Simulation summary

- Cd2 S3 Se1 Zn2 in P3m1, uniaxial strain ε = +1% along [0001]: PBE+D4 E_strained − E_unstrained 0.591 meV per atom, σ_uniaxial (tensile > 0) 0.884 GPa
- Li1 Na3 S4 in P-3m1, biaxially strained by +1.2% in the (0001) plane: LDA E_strained − E_unstrained 1.534 meV per atom, mean in-plane stress (negative in compression) 1.068 GPa
- 2H-WSe2 in P63/mmc, -2.4% biaxial strain in the (0001) plane: PBE+D3(BJ) E_strained − E_unstrained 17.59 meV per atom, mean in-plane stress (negative in compression) -6.170 GPa
- α-sodium iridate, uniaxial strain ε = +2.4% along [010]: SevenNet-0 (machine-learned potential) E_strained − E_unstrained 2.267 meV per atom, σ_uniaxial (tensile > 0) 2.596 GPa
- Mg2TiSiO6 in R3, -1% uniaxial strain along [1-100]: rigid-ion Morse (force field) E_strained − E_unstrained 0.805 meV per atom, σ_uniaxial (tensile > 0) -2.651 GPa
- double perovskite barium magnesium tungstate, biaxially strained by +1.6% in the (001) plane: PBEsol E_strained − E_unstrained 4.443 meV per atom, mean in-plane stress (negative in compression) 3.522 GPa
- Co2 Ni3 Si10 in I4/mmm, (001) in-plane biaxial strain of -4.5%, no out-of-plane cell relaxation: PET-OMat-S (machine-learned potential) E_strained − E_unstrained 64.36 meV per atom, mean in-plane stress (negative in compression) -19.60 GPa
- Mo2STe3 in P3m1, +1% biaxial strain in the (0001) plane: rev-vdW-DF2 E_strained − E_unstrained 2.324 meV per atom, mean in-plane stress (negative in compression) 1.685 GPa
- theta-aluminium oxide in C2/m, +3.38% shear deformation between [001] and [010]: PBE E_strained − E_unstrained 2.221 meV per atom, σ_shear 2.160 GPa
- Cd4 S3 Te1 in Amm2, biaxially strained by +3% in the (010) plane: Stillinger-Weber (force field) E_strained − E_unstrained 16.58 meV per atom, mean in-plane stress (negative in compression) 3.184 GPa
- Ag3In3SnSb in Pmm2, -2.4% uniaxial strain along [010]: MACE-MPA-0 (machine-learned potential) E_strained − E_unstrained 1.055 meV per atom, σ_uniaxial (tensile > 0) -0.629 GPa
- zinc-blende GaN in F-43m, +3% uniaxial strain along [111], other dimensions held: GFN1-xTB (tight binding) E_strained − E_unstrained 6.567 meV per atom, σ_uniaxial (tensile > 0) 5.254 GPa
- Mo1 S1 Te1 in R3m, biaxially strained by -1.6% in the (0001) plane: r²SCAN+D3(BJ) E_strained − E_unstrained 7.636 meV per atom, mean in-plane stress (negative in compression) -3.553 GPa
- In1 N2 Y1 in P4/mmm, uniaxial strain ε = +2% along [110]: PET-MAD-S 1.6 (machine-learned potential) E_strained − E_unstrained 3.950 meV per atom, σ_uniaxial (tensile > 0) 4.425 GPa
- Mn5Si3-type pentaniobium trisilicide, biaxially strained by -3% in the (11-20) plane: PET-MAD-S 1.6 (machine-learned potential) E_strained − E_unstrained 31.61 meV per atom, mean in-plane stress (negative in compression) -11.04 GPa
- Al1 In1 P1 Sb1 in P-4m2, uniaxial strain ∥ [100]: -3%, transverse dimensions constant: PBEsol E_strained − E_unstrained 8.474 meV per atom, σ_uniaxial (tensile > 0) -3.305 GPa
- Ga1 In1 Te2 in I222, (010) in-plane biaxial strain of +2%, no out-of-plane cell relaxation: MACE-MPA-0 (machine-learned potential) E_strained − E_unstrained 4.697 meV per atom, mean in-plane stress (negative in compression) 1.155 GPa
- Cr1 Ga1 P1 in P-62m, uniaxial strain ε = +0.8% along [1-100]: MACE-MPA-0 (machine-learned potential) E_strained − E_unstrained 0.119 meV per atom, σ_uniaxial (tensile > 0) 0.341 GPa
- Ge4 Si3 Sn1 in P-43m, (111) in-plane biaxial strain of -2.25%, no out-of-plane cell relaxation: CHGNet 0.3.0 (machine-learned potential) E_strained − E_unstrained 10.11 meV per atom, mean in-plane stress (negative in compression) -3.238 GPa
- Al1 As6 Ga5 in R3, biaxially strained by +1.2% in the (0001) plane: PBE E_strained − E_unstrained 3.113 meV per atom, mean in-plane stress (negative in compression) 1.723 GPa
- Co6 Ge6 Ta1 in P6/mmm, uniaxial strain ε = -1% along [1-100]: MACE-MPA-0 (machine-learned potential) E_strained − E_unstrained 0.925 meV per atom, σ_uniaxial (tensile > 0) -2.287 GPa
- Ag3 Li4 Na1 S4 in P-43m, biaxially strained by +1% in the (001) plane: CHGNet 0.3.0 (machine-learned potential) E_strained − E_unstrained 0.435 meV per atom, mean in-plane stress (negative in compression) 0.366 GPa
- Co2 Mo1 Si2 V1 in Pmn21, (001) in-plane biaxial strain of +1.5%, no out-of-plane cell relaxation: PBEsol (remark: doubtful) E_strained − E_unstrained 9.113 meV per atom
- As2 S2 Se1, sheet, biaxial in-plane strain ε = -1%: PET-OMat-S (machine-learned potential) E_strained − E_unstrained 0.619 meV per atom, average in-plane stress (tensile positive) -0.187 N/m